Simulation summary

Formula & Symmetry & Case & Method & Remark & Result \\
\hline
SiO$_2$/Si$_{0.75}$Ge$_{0.25}$(110) stack with the Si$_{0.75}$Ge$_{0.25}$ coherently strained to silicon & - & O atom (bonded to 1 B at 1.36 Å and 1 Si at 1.63 Å with an angle of 141°; bonded to the added B; 1.7 Å into the amorphous SiO2 from the interface) at a Si dangling bond (backed by two O and one Si) with B in place of the Si (charge 0; 1.1 Å into the amorphous SiO2 from the interface) in a stack & PBEsol ΔSCF on HSE06 geometries & atoms' shifts narrowly missed their lab check; one small model of the interface & O 1s BE shift (reference: mean peak position inside the amorphous SiO$_2$, defect absent) -0.36 eV; O 1s binding energy shift due to initial-state effects, relative to the line averaged over the interior of the amorphous SiO$_2$ before the defect is introduced 0.33 eV; O 1s binding energy shift arising from final-state effects, relative to the average line inside the amorphous SiO$_2$ in the absence of the defect -0.69 eV \\
a-Ga-Zn-O (cation ratio Ga:Zn = 1:1) & - & O atom (neighbours Ga at 1.82 Å (which has 4 O), Zn at 1.89 Å (3 O), Ga at 1.91 Å (4 O); 2.81 Å from the defect) at an O vacancy (charge 0; the missing O was bonded to 2 Ga and 1 Zn; nearest metals Zn at 1.4 Å, Ga at 1.7 Å, Ga at 3.0 Å, Ga at 3.1 Å and Ga at 3.4 Å) & r2SCAN ΔSCF & not checked against measurements; a learned potential made the glass & ΔBE(O 1s) relative to the O mean in the defect-free film 0.48 eV \\
Si$_{0.5}$Ge$_{0.5}$(100)-(2×1) slab whose dimer atoms each carry one Cl & - & O atom (bonded to Si and Ge of the surface) of reacted RuO4 (split into O2Ru (on Ge and Si), O (on Ge and Si) and O (on Si)), coverage 0.82 per nm² & HSE06 ΔSCF on r2SCAN+rVV10 geometries & not checked against measurements; one random arrangement of the alloy; other products may be lower & E$_B$(O 1s) − E$_B$(O 1s, O bonded to Ru in RuO$_4$ gas) -2.83 eV \\
HfZrO4 & Pc & La on Hf's site next to Mg on Hf's site, polar orthorhombic phase, Hf and Zr in alternate (001) planes, charge -1, atom: O with 1 O at 1.51 Å, 1 Hf at 2.18 Å, 1 Mg at 2.23 Å and 1 Zr at 2.38 Å, 2.2 Å from the defect & PBEsol ΔSCF on r2SCAN geometries & such values missed their lab check; less sure, as charge may have moved towards the hole & O 1s BE shift referenced to the same crystallographic site in the pristine host 2.35 eV; O 1s core-level shift with respect to the site-averaged pristine bulk value 2.13 eV \\
Si(111)–SiO$_2$ interface model 2 & - & O atom (bonded to 2 Si at 1.60 to 1.62 Å with an angle of 159°; 3.9 Å from the defect's centre; 1.9 Å into the amorphous SiO2 from the interface) at a Si dangling bond (backed by three Si, a centre of the Pb family) (charge -1; 0.6 Å into the Si from the interface) in a stack & r2SCAN ΔSCF on HSE06 geometries & atoms' shifts narrowly missed their lab check; one small model of the interface & O 1s BE shift (reference: mean peak position inside the amorphous SiO$_2$, defect absent) -0.94 eV \\
bare anatase-phase TiO$_2$ (101) substrate & - & O atom (bonded to H and C, and to Ti of the surface; donating an H bond to O) of intact adsorbed acetylacetone (enol), coverage 0.86 per nm² & HSE06 ΔSCF on r2SCAN+rVV10 geometries & not checked against measurements & O 1s XPS chemical shift vs. O bonded to H and C in gaseous acetylacetone 0.66 eV \\
(100)-oriented orthorhombic Hf$_{0.5}$Zr$_{0.5}$O$_2$ on amorphous SiO$_2$ & - & O atom (bonded to 1 Si at 1.63 Å, 1 Hf at 2.09 Å and 1 Zr at 2.33 Å; 3.2 Å from the defect's centre; at the interface) at an O vacancy with added H (charge 0; spin moment 1 μB; 0.7 Å into the orthorhombic Hf0.5Zr0.5O2 from the interface) in a stack & r2SCAN ΔSCF on HSE06 geometries & atoms' shifts narrowly missed their lab check; one small model of the interface; the alloy is an ordered stand-in; the mean of any spin-split line & O 1s core-level binding energy shift, referenced to the mean line inside orthorhombic Hf$_{0.5}$Zr$_{0.5}$O$_2$ without the defect 0.41 eV \\
a-In-Ga-O (cation ratio In:Ga = 2:1) & - & O atom (of a hydroxyl; neighbours Ga at 1.95 Å (which has 4 O), In at 2.33 Å (6 O), In at 2.34 Å (6 O); H at 0.978 Å; 0.98 Å from the defect) at an O vacancy holding two H (charge +2; as one H on metal and a hydroxyl; the missing O was bonded to 4 In; nearest metals In at 2.1 Å, In at 2.2 Å, In at 2.5 Å, In at 2.6 Å and Ga at 3.6 Å) & LAK ΔSCF on r2SCAN geometries & a learned potential made the glass; without the cell's charged background, about 0.2 eV higher per unit of positive charge & ΔBE(O 1s) relative to the O mean in the defect-free film 2.03 eV \\
Si$_3$N$_4$ capped with SiO$_2$ & - & O atom (bonded to 2 Si at 1.61 Å with an angle of 149°; 4.4 Å from the defect's centre; 3.8 Å into the amorphous SiO2 from the interface) at a Si dangling bond (backed by two N and one O) with added O (charge -1; 0.1 Å into the amorphous Si3N4 from the interface) in a stack & r2SCAN ΔSCF on HSE06 geometries & atoms' shifts narrowly missed their lab check; one small model of the interface; a lower structure may be missing & ΔE$_B$(O 1s) relative to the same atom in the defect-free system -0.42 eV \\
amorphous In-Ga-Zn-O (In:Ga:Zn = 10:1:1) & - & O atom (neighbours In at 2.11 Å (which has 5 O), In at 2.18 Å (5 O), In at 2.19 Å (5 O), In at 2.25 Å (6 O)), defect-free, quenched sample 7 & r2SCAN ΔSCF & not checked against measurements; a learned potential made the glass & ΔBE(O 1s) relative to the O mean in the defect-free film -0.11 eV \\
MIM structure with a monoclinic HfO$_2$(010) dielectric and TiN(001) electrodes & - & O atom (bonded to 1 Al at 1.84 Å and 2 Hf at 2.07 to 2.19 Å; bonded to the added Al; 2.2 Å into the monoclinic HfO2(010) from the electrode's outer plane) at Al on Ti's site (0.4 Å outside the electrode's outer plane) in a stack & PBEsol ΔSCF on r2SCAN geometries & atoms' shifts narrowly missed their lab check; one small model of the interface; the stack has a lower, rebuilt form & ΔE$_B$(O 1s) relative to the same atom in the defect-free system 0.36 eV; O 1s chemical shift due to initial-state effects, relative to the same atom in the defect-free system -0.05 eV; final-state relaxation contribution to the O 1s BE shift vs. the same atom with no defect 0.41 eV \\
a-HfO$_2$/1L-MoS$_2$ heterostructure & - & O atom (bonded to 1 H at 0.97 Å and 2 Hf at 2.10 to 2.19 Å; bonded to the added H; 1.0 Å into the amorphous HfO2 from the interface) at Cl on S's site with added H (charge +2; 0.6 Å into the monolayer MoS2 from the interface) in a stack & r2SCAN ΔSCF on HSE06+D3(BJ) geometries & atoms' shifts narrowly missed their lab check; one small model of the interface & O 1s BE shift (reference: mean peak position inside the amorphous HfO$_2$, defect absent) 1.67 eV \\
a-In-Ga-O (cation ratio In:Ga = 1:5) & - & O atom (neighbours Ga at 1.86 Å (which has 4 O), Ga at 1.90 Å (4 O), Ga at 1.92 Å (4 O); 3.82 Å from the defect) at an O vacancy (charge +2; the missing O was bonded to 1 In and 2 Ga; nearest metals In at 1.9 Å, Ga at 2.0 Å, Ga at 2.6 Å, Ga at 2.7 Å and In at 3.3 Å) & r2SCAN ΔSCF & not checked against measurements; a learned potential made the glass; includes a lasting rearrangement of the glass; without the cell's charged background, about 0.2 eV higher per unit of positive charge & ΔBE(O 1s) relative to the O mean in the defect-free film 0.91 eV \\
β-Ga2O3 & C2/m & Li on Ga's site next to Li on Ga's site, charge 0, on the Ga site with 4 O at 1.84 to 1.87 Å, atom: O with 1 Li at 1.85 Å and 2 Ga at 1.87 Å, 1.8 Å from the defect & PBEsol ΔSCF on r2SCAN geometries & such values missed their lab check & O 1s BE shift referenced to the same crystallographic site in the pristine host -1.22 eV; O 1s core-level shift with respect to the site-averaged pristine bulk value -1.44 eV \\
amorphous In-Ga-Zn-O (In:Ga:Zn = 1:2:1) & - & O atom (of a hydroxyl; neighbours Ga at 1.96 Å (which has 5 O), Ga at 2.22 Å (5 O), In at 2.29 Å (4 O); H at 0.972 Å; 0.97 Å from the defect) at interstitial H (charge -1; as a hydroxyl; nearest metals Ga at 2.5 Å, Ga at 2.5 Å, Ga at 2.8 Å, In at 2.8 Å and In at 3.0 Å) & LAK ΔSCF on r2SCAN geometries & a learned potential made the glass; it may ionize in a larger cell; metals trap two of the electrons, and in HSE06 such forms are almost never as stable as charge +1; includes a lasting rearrangement of the glass; without the cell's charged background, about 0.2 eV higher per unit of positive charge & ΔBE(O 1s) relative to the O mean in the defect-free film 1.78 eV \\
a-Al$_2$O$_3$ on a-SiO$_2$ & - & O atom (bonded to 3 Al at 1.76 to 1.82 Å; 2.6 Å from the defect's centre; 2.9 Å into the amorphous Al2O3 from the interface) at an O vacancy (charge 0; 5.2 Å into the amorphous Al2O3 from the interface) in a stack & r2SCAN ΔSCF on HSE06 geometries & atoms' shifts narrowly missed their lab check; one small model of the interface & ΔE$_B$(O 1s) relative to the same atom in the defect-free system 0.05 eV \\
a-HfO$_2$ on a-InGaZn$_4$O$_7$ & - & O atom (bonded to 2 Zn at 1.95 to 1.97 Å and 1 Hf at 2.06 Å; 3.1 Å from the defect's centre; 0.5 Å into the amorphous InGaZn4O7 from the interface) at an O vacancy (charge 0; 2.7 Å into the amorphous InGaZn4O7 from the interface) in a stack & r2SCAN ΔSCF on HSE06 geometries & atoms' shifts narrowly missed their lab check; one small model of the interface & ΔE$_B$(O 1s) relative to the same atom in the defect-free system 0.04 eV \\
amorphous In-Ga-Zn oxide (In:Ga:Zn = 3:2:1) & - & O atom (neighbours Ga at 1.82 Å (which has 4 O), In at 2.13 Å (6 O), In at 2.19 Å (6 O); 3.36 Å from the defect) at an O vacancy (charge +2; the missing O was bonded to 1 In and 2 Ga; nearest metals In at 2.3 Å, Ga at 2.3 Å, Ga at 2.4 Å, In at 2.9 Å and In at 3.4 Å) & r2SCAN ΔSCF & not checked against measurements; a learned potential made the glass; includes a lasting rearrangement of the glass; without the cell's charged background, about 0.2 eV higher per unit of positive charge & ΔBE(O 1s) relative to the O mean in the defect-free film -0.12 eV \\
a-In-Ga-O (cation ratio In:Ga = 3:1) & - & O atom (of a hydroxyl; neighbours In at 2.15 Å (which has 3 O), In at 2.20 Å (6 O); H at 1.028 Å; 1.03 Å from the defect) at interstitial H (charge -1; as a hydroxyl; nearest metals In at 2.6 Å, In at 2.6 Å, In at 2.9 Å, In at 3.2 Å and In at 3.5 Å) & HSE06 ΔSCF on r2SCAN geometries & a learned potential made the glass; metals trap two of the electrons, and in HSE06 such forms are almost never as stable as charge +1; without the cell's charged background, about 0.2 eV higher per unit of positive charge & ΔBE(O 1s) relative to the O mean in the defect-free film 0.55 eV \\
amorphous In-Zn oxide (In:Zn = 2:1) & - & O atom (of a hydroxyl; neighbours Zn at 1.96 Å (which has 4 O), In at 2.18 Å (6 O); H at 0.979 Å; 0.98 Å from the defect) at interstitial H (charge +1; as a hydroxyl; nearest metals Zn at 2.4 Å, Zn at 2.5 Å, In at 2.6 Å, Zn at 2.6 Å and Zn at 3.0 Å) & LAK ΔSCF on r2SCAN geometries & a learned potential made the glass; without the cell's charged background, about 0.2 eV higher per unit of positive charge & ΔBE(O 1s) relative to the O mean in the defect-free film 1.64 eV \\
Al$_2$O$_3$ on (0001) GaN & - & added O atom (bonded to 4 Ga at 1.98 to 2.11 Å; 1.5 Å into the GaN from the interface at the Ga face (0001) of GaN) at an N vacancy with added O (charge +1; 1.5 Å into the GaN from the interface at the Ga face (0001) of GaN) in a stack & PBEsol ΔSCF on HSE06 geometries & atoms' shifts narrowly missed their lab check; one small model of the interface; the glass has partly ordered; includes this model's interface dipole & O 1s BE shift (reference: mean peak position inside the amorphous Al$_2$O$_3$, defect absent) 0.87 eV; O 1s binding energy shift due to initial-state effects, relative to the line averaged over the interior of the amorphous Al$_2$O$_3$ before the defect is introduced 2.31 eV; O 1s binding energy shift arising from final-state effects, relative to the average line inside the amorphous Al$_2$O$_3$ in the absence of the defect -1.44 eV \\
amorphous HfO2 on amorphous Al2O3 & - & O atom (bonded to 3 Hf at 2.08 to 2.27 Å; 2.4 Å from the defect's centre; 4.4 Å into the amorphous HfO2 from the interface) at an O vacancy (charge +2; 5.1 Å into the amorphous HfO2 from the interface) in a stack & HSE06 ΔSCF & atoms' shifts narrowly missed their lab check; one small model of the interface; includes a wider rearrangement of the stack & O 1s BE shift (reference: mean peak position inside the amorphous HfO$_2$, defect absent) 0.38 eV \\
amorphous Al2O3 on amorphous InGaZnO4 & - & O atom (bonded to 3 Al at 1.74 to 1.90 Å; 2.5 Å from the defect's centre; 5.1 Å into the amorphous Al2O3 from the interface) at an O vacancy (charge 0; 5.1 Å into the amorphous Al2O3 from the interface) in a stack & HSE06 ΔSCF & atoms' shifts narrowly missed their lab check; one small model of the interface & O 1s BE shift (reference: mean peak position inside the amorphous Al$_2$O$_3$, defect absent) -0.58 eV \\
uncovered (111) face of nickel & - & O atom (in C5MoO5; bonded to C, and to Ni of the surface; one of 2 alike) of reacted Mo(CO)6 (split into C5MoO5 (on Ni) and CO (on Ni)), coverage 1.20 per nm² & r2SCAN ΔSCF on r2SCAN+rVV10 geometries & not checked against measurements; other products may be lower & O 1s XPS chemical shift (work function of the adsorbate-free surface added) from O bound to C in gas-phase molybdenum hexacarbonyl -3.88 eV; initial-state part of the O 1s shift (relative to O bonded to C in gaseous hexacarbonylmolybdenum, after adding the adsorbate-free surface's work function) -0.75 eV; final-state (screening) part of the O 1s shift (relative to O bonded to C in gaseous hexacarbonylmolybdenum, after adding the adsorbate-free surface's work function) -3.13 eV \\
amorphous InGaZnO4 with 6.9 OH per nm² & - & O atom (in BClHO; bonded to H and B; donating an H bond to O) of the adsorbed product of the step O-BCl2* + H2O → O-BCl(OH)* + HCl (earlier: BCl3 binds at O-H and loses Cl as HCl), coverage 0.86 per nm² & PBEsol ΔSCF on r2SCAN+rVV10 geometries & not checked against measurements; one small patch, and a learned potential made the glass; the surface is metastable, as it has a lower form; the product may have lower forms & O 1s BE shift from O with 2 bonded H neighbors in H$_2$O vapor -3.16 eV \\
(001) silicon with Hf$_{0.5}$Zr$_{0.5}$O$_2$ over an interlayer of SiO$_2$ & - & O atom (bonded to 1 Si at 1.61 Å and 1 Zr at 1.97 Å with an angle of 125°; 5.1 Å from the defect's centre; 2.2 Å into the amorphous SiO2 from the SiO2/Hf0.5Zr0.5O2 interface nearest the channel's lower face) at interstitial H (charge -1; 1.8 Å into the amorphous SiO2 from the SiO2/Hf0.5Zr0.5O2 interface nearest the channel's lower face) in a stack & HSE06 ΔSCF & atoms' shifts narrowly missed their lab check; one small model of the interface & ΔE$_B$(O 1s) relative to the same atom in the defect-free system -0.36 eV \\
m-zirconium oxide & - & substitutional germanium on the zirconium site next to substitutional gallium on the zirconium site, charge -3, atom: O with 1 Ga at 1.93 Å and 2 Zr at 2.13 to 2.16 Å, 1.9 Å from the defect & r2SCAN ΔSCF & such values missed their lab check & O 1s BE shift referenced to the same crystallographic site in the pristine host -1.09 eV; O 1s core-level shift with respect to the site-averaged pristine bulk value -0.87 eV; initial-state component of the oxygen 1s XPS chemical shift, referenced to the same crystallographic site in the defect-free host -0.93 eV; final-state term of the O 1s CLS (referenced to the equivalent site in the defect-free bulk) -0.16 eV \\
a-HfO$_2$ on a-In$_3$GaZn$_2$O$_8$ & - & O atom (bonded to 1 Zn at 1.95 Å and 2 Hf at 2.09 to 2.16 Å; 3.1 Å from the defect's centre; 0.2 Å into the amorphous HfO2 from the interface) at interstitial O (charge -2; 0.8 Å into the amorphous In3GaZn2O8 from the interface) in a stack & HSE06 ΔSCF & atoms' shifts narrowly missed their lab check; one small model of the interface; includes a wider rearrangement of the stack & O 1s BE shift (reference: mean peak position inside the amorphous HfO$_2$, defect absent) -0.29 eV \\
amorphous In-Ga-Zn-O (In:Ga:Zn = 2:1:2) & - & hydroxyl's O at interstitial H (charge +1) & r2SCAN ΔSCF & a learned potential made the glass; without the cell's charged background, about 0.2 eV higher per unit of positive charge; some sites aren't minima in HSE06; some sites include a lasting rearrangement of the glass & mean O 1s binding energy of 28 sites minus that of all O atoms in the defect-free film 1.43 eV; O 1s core-level shift (CLS) from the mean O 1s BE of the defect-free film, minimum across 28 sites 0.78 eV; shift in O 1s core-electron binding energy (ΔCEBE) from the O average of the film without defects, maximum of 28 sites 2.43 eV; O 1s BE shift vs. the defect-free film's O mean (average of the 4 sites with 2 In as bonded neighbors) 1.10 eV; mean O 1s binding-energy shift of the 3 sites coordinated by 2 In and 1 Ga, referenced to the mean for O in the defect-free film 1.30 eV; mean O 1s binding-energy shift of the 6 sites coordinated by 2 In and 1 Zn, referenced to the mean for O in the defect-free film 1.29 eV \\
amorphous In-Ga-Zn-O (In:Ga:Zn = 5:1:6) & - & hydroxyl's O at interstitial H (charge +1) & r2SCAN ΔSCF & a learned potential made the glass; without the cell's charged background, about 0.2 eV higher per unit of positive charge; some sites aren't minima in HSE06; some sites include a lasting rearrangement of the glass & mean O 1s binding energy of 30 sites minus that of all O atoms in the defect-free film 1.56 eV; O 1s core-level shift (CLS) from the mean O 1s BE of the defect-free film, minimum across 30 sites 0.79 eV; shift in O 1s core-electron binding energy (ΔCEBE) from the O average of the film without defects, maximum of 30 sites 2.09 eV; mean O 1s binding-energy shift of the 11 sites coordinated by 2 In and 1 Zn, referenced to the mean for O in the defect-free film 1.51 eV; O 1s BE shift vs. the defect-free film's O mean (average of the 7 sites with 3 In as bonded neighbors) 1.57 eV; mean O 1s binding-energy shift of the 8 sites coordinated by 1 In and 2 Zn, referenced to the mean for O in the defect-free film 1.57 eV \\
tetragonal SrTiO3 & I4/mcm & La on Sr's site next to a vacancy of Ti, charge -3, atom: O with 1 Ti at 1.80 Å, 1 La at 2.51 Å and 3 Sr at 2.52 to 2.84 Å, 2.1 Å from the defect & r2SCAN ΔSCF & such values missed their lab check & O 1s BE shift referenced to the same crystallographic site in the pristine host -0.47 eV; O 1s core-level shift with respect to the site-averaged pristine bulk value -0.47 eV; initial-state component of the oxygen 1s XPS chemical shift, referenced to the same crystallographic site in the defect-free host -0.47 eV; final-state term of the O 1s CLS (referenced to the equivalent site in the defect-free bulk) 0.00 eV \\
a-Al$_2$O$_3$ on a-In$_3$GaZn$_2$O$_8$ & - & O atom (bonded to 1 Ga at 1.88 Å, 2 Zn at 1.95 to 2.05 Å and 1 In at 2.31 Å; 5.3 Å from the defect's centre; 6.9 Å into the amorphous In3GaZn2O8 from the other interface) at an O vacancy with added 2 F (charge 0; 6.6 Å into the amorphous In3GaZn2O8 from the interface) in a stack & PBEsol ΔSCF on HSE06 geometries & atoms' shifts narrowly missed their lab check; one small model of the interface; includes a wider rearrangement of the stack & ΔE$_B$(O 1s) relative to the same atom in the defect-free system 0.65 eV; O 1s chemical shift due to initial-state effects, relative to the same atom in the defect-free system 0.81 eV; final-state relaxation contribution to the O 1s BE shift vs. the same atom with no defect -0.16 eV \\